First-principles data

Ag2NiO2 (C2/m)
functional: DFT-r2SCAN
bare Drude plasma energy: 3.43 eV
lowest unscreened intraband plasma energy over electric-field directions: 2.22 eV
solar absorptance αs (opaque): 56 %
light transmittance τv of a 10 nm layer: 46 %
width of the photon-energy range with hyperbolic dispersion: 0.00 eV
mean imaginary part of the interband dielectric function from 800 to 2500 nm: 16

rhombohedral La2NiTe (R-3m)
functional: r2SCAN+rVV10
average volume of lanthanum atoms by Bader partitioning: 24.6 Å3
average volume of nickel atoms by Bader partitioning: 28.1 Å3
average volume of tellurium atoms by Bader partitioning: 40.5 Å3

hexagonal Y3Mg3PdGe2 (P-62m)
functional: DFT-r2SCAN
elastic modulus c11: 133 GPa
elastic modulus c12: 34.5 GPa
elastic modulus c13: 55.2 GPa
elastic modulus c33: 127 GPa
elastic modulus c44: 71.3 GPa

tetragonal YPt8 (I4/mmm)
functional: DFT-r2SCAN
product of resistivity and electron mean free path along the least favourable axis: 7.97 ×10⁻¹⁶ Ω m²

monoclinic Mg7Zn5 (C2/m)
functional: DFT-r2SCAN
width of the photon-energy range with hyperbolic dispersion: 0.00 eV
mean imaginary part of the interband dielectric function from 800 to 2500 nm: 68

perovskite YbNiO3 (P21/c)
functional: r2SCAN+U
average electron effective mass: 2.40 m0

monoclinic Er2Mo2C3 (C2/m)
functional: DFT-r2SCAN
interband part of Im ε(ω) at a photon energy of 0.5 eV: 34
interband part of Im ε(ω) at a photon energy of 0.75 eV: 34
interband part of Im ε(ω) at a photon energy of 1 eV: 25
interband part of Im ε(ω) at a photon energy of 1.25 eV: 24
interband part of Im ε(ω) at a photon energy of 1.5 eV: 18
interband part of Im ε(ω) at a photon energy of 2 eV: 14

cubic La7Zn (Fm-3m)
functional: DFT-r2SCAN
modulus of rigidity: 16.4 GPa
modulus of elasticity in tension: 41.1 GPa
transverse contraction ratio: 0.25
calculated density: 6.53 g/cm3
bulk modulus B: 27.5 GPa
Ranganathan–Ostoja-Starzewski anisotropy index: 2.3

tetragonal Ca2RuPt3Ge4 (P-4m2), Ru-99 Mossbauer data
functional: DFT-r2SCAN
Ru isomer shift relative to Ru metal: -0.53 mm/s
quadrupole coupling eQV_zz at the Ru site: -0.04 mm/s
Vzz(Ru): -0.47 ×10²¹ V/m²
ηQ(Ru): 0.00

tetragonal La2Ni4AuSi3 (P-4m2)
functional: DFT-r2SCAN
bare Drude plasma energy: 4.09 eV
lowest unscreened intraband plasma energy over electric-field directions: 2.67 eV
lowest plasmon energy ħω_pl: 14.43 eV
plasmonic FOM (−Re ε/Im ε) at 633 nm: 0.14
solar absorptance αs (opaque): 42 %
light transmittance τv of a 10 nm layer: 29 %

orthorhombic Mg6AgZn5 (Cmmm)
functional: DFT-r2SCAN
Ag 4d orbital occupancy per atom: 9.9
occupied Ag 4d band center relative to the Fermi level: -5.61 eV
Zn 3d orbital occupancy per atom: 10
occupied Zn 3d band center relative to the Fermi level: -7.73 eV

monoclinic Fe2CrSe4 (Cm)
functional: DFT-HSE06
theoretical Eg (direct): 0.90 eV

orthorhombic Pb3IrO7 (Cmcm)
functional: DFT-r2SCAN
conduction-band density-of-states effective mass: 2.1 m0
conduction-band effective DOS at 300 K: 7.8e+19 per cm³
E(next same-spin CB) − E(lowest CB): 0.20 eV
hole mass: 0.89 m0
DOS effective mass m*_DOS (holes): 3.3 m0
effective valence band density of states (300 K): 1.5e+20 per cm³

UNp2HfN4 (P2/m)
functional: DFT-r2SCAN
average volume of uranium atoms by Bader partitioning: 16.7 Å3
average volume of neptunium atoms by Bader partitioning: 18.0 Å3
average volume of hafnium atoms by Bader partitioning: 11.3 Å3
average volume of nitrogen atoms by Bader partitioning: 11.7 Å3

monoclinic CsTl2WBr8 (P2/m)
functional: r2SCAN+U+rVV10
E_f: -0.88 eV/atom

monoclinic CaY3Pt4 (Pm)
functional: DFT-r2SCAN
nearest-neighbour Pt–Pt distance: 2.83 Å
Y–Pt nearest-neighbor distance: 2.87 Å
Ca–Pt nearest-neighbor distance: 2.93 Å